Simulation summary

According to DFT-r2SCAN, tetragonal Ta4Rh in I4/m (+3% biaxial strain parallel to (001), zero out-of-plane strain) has a DOS near E_F (about ±0.2 eV) of 0.769 states/eV per atom and a mean biaxial stress (tension positive) of 12.96 GPa. At the MACE-MPA-0 (machine-learned potential) level, tetragonal Pb3SnS4 in P4/mmm (P4/mmm ordered phase) shows an atomic volume of 27 Å3/atom. At the DFT (LDA) level, hexagonal Ta3Pd2PtIn3 in P-62m shows a DOS near E_F (about ±0.2 eV) of 0.711 states/eV per atom. According to DFT-HSE06, cubic NbRuFeIn in F-43m has a formation energy of 0.0 eV atom⁻¹. At the BLYP level, orthorhombic CaPb2Te3 in Immm (uniaxial [010] strain of +0.5%) shows a hole effective mass (harmonic mean over directions) of 0.178 m0. At the HSE06+D3 level, C4H6O2S2 in P-1 (at 6 GPa) shows a computed electronic band gap of 3.6 eV. At the DFT-PBEsol level, B11 TiAu (uniaxial [001] strain of -1.6%) shows a DOS near E_F (about ±0.2 eV) of 0.520 states/eV per atom, a Fermi velocity averaged over the Fermi surface of 3.953 10⁵ m/s, an E_strain of 1.689 meV/atom and a uniaxial stress σ (positive in tension) of -2.197 GPa. At the MACE-MPA-0 (machine-learned potential) level, LiSc2NbO6 in R3 shows an atomic volume of 12 Å3/atom.